Simulation summary

Ti on Hf's site next to a vacancy of Si in HfSiO4 (I41/amd) (charge -3, spin 1/2, about Cs symmetry) was studied in DD-PBE0 on HSE06 geometries, where its net spin magnetization summed over all Hf sites equals -0.01 electrons, its net spin magnetization summed over all O sites equals 1.00 electrons, its net spin magnetization summed over all Si sites equals 0.01 electrons and its net spin magnetization summed over all Ti sites equals 0.00 electrons.
Within ωB97M-V/SMD//B3LYP-D4, Si(OSiH₃)F₂–OSiH₃ + H2O (aqueous Si–O cleavage, SiO₂ cluster model) (no added explicit waters, c(etchant) = 1 mol dm⁻³, adduct-free direct pathway) (remark: this method missed its lab check; the change with temperature is unreliable) is found to have an activation free energy at 80 °C (largest rise from the reactants or any earlier minimum) of 132.4 kJ/mol, a log10 of the reaction rate per bond in 1/s from the Eyring equation for pure water at 80 °C of -6.7, an activation free energy at 160 °C (largest rise from the reactants or any earlier minimum) of 141.4 kJ/mol and a log10 of the reaction rate per bond in 1/s from the Eyring equation for pure water at 160 °C of -4.1.